Sn7ZnO8 in Pmm2 by PET-OMat-S+D3(BJ) (machine-learned potential) -> volume per atom 17 Å3/atom
ordered SrTi0.5Zr0.5O3 in P4/mmm, lattice fixed to that of Sr2HfZrO6 by r2SCAN (remark: doubtful) -> me* 0.78 m_0